Computed values

Crystal & Symmetry & Case & Functional & Electron affinity χ [eV] \\
\hline
orthorhombic Bi$_2$TeO$_6$ & Cmce, orthorhombic & (131) facet, outermost layer 2 O, subsurface 3 O, from the bulk band edges & DFT-r2SCAN & 4.88 \\
trigonal CoAs$_2$O$_6$ & P-31m, trigonal & (10-11) facet, outermost layer O, subsurface O and As, from the bulk band edges & DFT-HSE06 & 4.48 \\